First-principles data

At the HSE06 level, Ag2GeSTe2 [Cmc21] (+1.6% uniaxial strain along [100]) shows an onset of the high-absorption region (α ≥ 10/μm) of 1.415 eV, a 589 nm reflectivity of 30.89 %, a real part of the complex refractive index at 589 nm of 3.058, an absorption index k at 589 nm of 1.110, a real part of the complex refractive index at 193 nm of 1.858 and an absorption index k at 193 nm of 1.860.
According to r²SCAN, BaGe₃Te₄ [Pm] has an onset of the high-absorption region (α ≥ 10/μm) of 1.416 eV, a 589 nm reflectivity of 42.02 %, a real part of the complex refractive index at 589 nm of 4.030, an absorption index k at 589 nm of 1.582, a real part of the complex refractive index at 193 nm of 1.113 and an absorption index k at 193 nm of 1.918.
At the HSE06 level, GaY₃O₆ [Cmc2₁] (at a pressure of 5 GPa) shows an onset of the high-absorption region (α ≥ 10/μm) of 6.403 eV, a 589 nm reflectivity of 9.884 %, a real part of the complex refractive index at 589 nm of 1.917, an absorption index k at 589 nm of 0.000, a real part of the complex refractive index at 193 nm of 2.393 and an absorption index k at 193 nm of 0.156.
At the B3LYP level, CaAg₂SiS₄ [Pmn2₁] shows an onset of the high-absorption region (α ≥ 10/μm) of 4.459 eV, a 589 nm reflectivity of 15.30 %, a real part of the complex refractive index at 589 nm of 2.285, an absorption index k at 589 nm of 0.000, a real part of the complex refractive index at 193 nm of 2.350 and an absorption index k at 193 nm of 1.428.
At the CAM-B3LYP level, Te₂O₂SeS [Pm] (-2% (001) biaxial strain) shows an onset of the high-absorption region (α ≥ 10/μm) of 5.686 eV, a 589 nm reflectivity of 18.90 %, a real part of the complex refractive index at 589 nm of 2.538, an absorption index k at 589 nm of 0.000, a real part of the complex refractive index at 193 nm of 4.307 and an absorption index k at 193 nm of 1.477.
According to DD-r2SCANH, Be₃Pb₃S₂Se₄ [Cm] has an onset of the high-absorption region (α ≥ 10/μm) of 2.668 eV, a 589 nm reflectivity of 25.04 %, a real part of the complex refractive index at 589 nm of 3.003, an absorption index k at 589 nm of 0.003, a real part of the complex refractive index at 193 nm of 2.120 and an absorption index k at 193 nm of 2.021.
At the rev-vdW-DF2 level, BTe [P-3m1] shows an onset of the high-absorption region (α ≥ 10/μm) of 2.608 eV, a 589 nm reflectivity of 33.90 %, a real part of the complex refractive index at 589 nm of 3.788, an absorption index k at 589 nm of 0.000, a real part of the complex refractive index at 193 nm of 1.422 and an absorption index k at 193 nm of 2.625.
At the optPBE-vdW level, C₂N₂S [Cmce] shows an onset of the high-absorption region (α ≥ 10/μm) of 4.928 eV, a 589 nm reflectivity of 8.695 %, a real part of the complex refractive index at 589 nm of 1.836, an absorption index k at 589 nm of 0.000, a real part of the complex refractive index at 193 nm of 2.585 and an absorption index k at 193 nm of 1.612.
According to r2SCAN+rVV10, HfSn₃S₃Se₅ [P3m1] has an onset of the high-absorption region (α ≥ 10/μm) of 2.111 eV, a 589 nm reflectivity of 33.08 %, a real part of the complex refractive index at 589 nm of 3.644, an absorption index k at 589 nm of 0.460, a real part of the complex refractive index at 193 nm of 2.160 and an absorption index k at 193 nm of 2.452.
At the HSE06 level, Mg₄SSe₂Te [C2] shows an onset of the high-absorption region (α ≥ 10/μm) of 4.660 eV, a 589 nm reflectivity of 13.72 %, a real part of the complex refractive index at 589 nm of 2.177, an absorption index k at 589 nm of 0.000, a real part of the complex refractive index at 193 nm of 2.585 and an absorption index k at 193 nm of 1.773.
At the HSE06 level, Ge2PN3 [P21] shows an onset of the high-absorption region (α ≥ 10/μm) of 2.786 eV, a 589 nm reflectivity of 27.19 %, a real part of the complex refractive index at 589 nm of 3.179, an absorption index k at 589 nm of 0.000, a real part of the complex refractive index at 193 nm of 2.468 and an absorption index k at 193 nm of 1.728.
According to TPSSh, Mg2SiS4 [P-3m1] has an onset of the high-absorption region (α ≥ 10/μm) of 4.977 eV, a 589 nm reflectivity of 15.19 %, a real part of the complex refractive index at 589 nm of 2.278, an absorption index k at 589 nm of 0.000, a real part of the complex refractive index at 193 nm of 3.075 and an absorption index k at 193 nm of 1.098.
According to GGA-PBEsol, InAgOS [P2₁/c] has an onset of the high-absorption region (α ≥ 10/μm) of 2.454 eV, a 589 nm reflectivity of 23.03 %, a real part of the complex refractive index at 589 nm of 2.800, an absorption index k at 589 nm of 0.335, a real part of the complex refractive index at 193 nm of 1.714 and an absorption index k at 193 nm of 1.403.
At the mBJ level, ZrHf₂SiSe₈ [P4̄2m] shows an onset of the high-absorption region (α ≥ 10/μm) of 1.794 eV, a 589 nm reflectivity of 38.80 %, a real part of the complex refractive index at 589 nm of 3.913, an absorption index k at 589 nm of 1.199, a real part of the complex refractive index at 193 nm of 1.620 and an absorption index k at 193 nm of 2.014.
According to r²SCAN, LuZn₂SbO₆ [C2/m] has an onset of the high-absorption region (α ≥ 10/μm) of 4.461 eV, a 589 nm reflectivity of 12.48 %, a real part of the complex refractive index at 589 nm of 2.092, an absorption index k at 589 nm of 0.000, a real part of the complex refractive index at 193 nm of 2.364 and an absorption index k at 193 nm of 0.498.
According to SCAN+rVV10, Ga₂ZnS₂TeSe [P1] (ε = +1.6% along [001], all other strain components zero) has an onset of the high-absorption region (α ≥ 10/μm) of 2.681 eV, a 589 nm reflectivity of 26.03 %, a real part of the complex refractive index at 589 nm of 3.077, an absorption index k at 589 nm of 0.133, a real part of the complex refractive index at 193 nm of 2.088 and an absorption index k at 193 nm of 2.123.
According to PBE0, Zn₃CdO₄ [P4̄m2] (-0.75% (001) biaxial strain) has an onset of the high-absorption region (α ≥ 10/μm) of 2.662 eV, a 589 nm reflectivity of 12.77 %, a real part of the complex refractive index at 589 nm of 2.112, an absorption index k at 589 nm of 0.000, a real part of the complex refractive index at 193 nm of 1.842 and an absorption index k at 193 nm of 0.389.
At the r2SCANh level, calcium silicon nitride [P4/nmm] shows an onset of the high-absorption region (α ≥ 10/μm) of 4.382 eV, a 589 nm reflectivity of 15.11 %, a real part of the complex refractive index at 589 nm of 2.269, an absorption index k at 589 nm of 0.068, a real part of the complex refractive index at 193 nm of 2.573 and an absorption index k at 193 nm of 0.686.
According to TASK, TlLi₂AsS₄ [I4̄2m] (+1.5% (100) biaxial strain) has an onset of the high-absorption region (α ≥ 10/μm) of 3.838 eV, a 589 nm reflectivity of 15.02 %, a real part of the complex refractive index at 589 nm of 2.265, an absorption index k at 589 nm of 0.000, a real part of the complex refractive index at 193 nm of 2.366 and an absorption index k at 193 nm of 1.268.
At the SG4 level, AuAgSiSSe₂ [P2₁] (remark: doubtful: the cells may differ in a second way, such as a distortion that only some of them made, so their differences needn't come from the stated change) shows an onset of the high-absorption region (α ≥ 10/μm) of 2.636 eV, a 589 nm reflectivity of 24.38 %, a real part of the complex refractive index at 589 nm of 2.949, an absorption index k at 589 nm of 0.071, a real part of the complex refractive index at 193 nm of 1.703 and an absorption index k at 193 nm of 1.641.
At the TM level, 2H-WTe2 [P63/mmc] (at 4 GPa) shows an onset of the high-absorption region (α ≥ 10/μm) of 1.415 eV, a 589 nm reflectivity of 45.84 %, a real part of the complex refractive index at 589 nm of 4.772, an absorption index k at 589 nm of 1.387, a real part of the complex refractive index at 193 nm of 1.595 and an absorption index k at 193 nm of 2.111.
According to DD-RSH-CAM, lead orthogermanate [I4/mmm] has an onset of the high-absorption region (α ≥ 10/μm) of 3.775 eV, a 589 nm reflectivity of 18.07 %, a real part of the complex refractive index at 589 nm of 2.479, an absorption index k at 589 nm of 0.000, a real part of the complex refractive index at 193 nm of 2.546 and an absorption index k at 193 nm of 1.152.
According to GGA-PBEsol, HfSrSb₂O₈ [P3̄] (keeping the SrHfP₂O₈ lattice) has an onset of the high-absorption region (α ≥ 10/μm) of 3.235 eV, a 589 nm reflectivity of 15.09 %, a real part of the complex refractive index at 589 nm of 2.271, an absorption index k at 589 nm of 0.001, a real part of the complex refractive index at 193 nm of 2.456 and an absorption index k at 193 nm of 0.835.
According to HSE06, barite-type barium chromate has an onset of the high-absorption region (α ≥ 10/μm) of 4.253 eV, a 589 nm reflectivity of 12.80 %, a real part of the complex refractive index at 589 nm of 2.114, an absorption index k at 589 nm of 0.000, a real part of the complex refractive index at 193 nm of 2.261 and an absorption index k at 193 nm of 1.064. As measured, it has a refractive index of 1.96 (hashemite, at 589 nm, orthorhombic).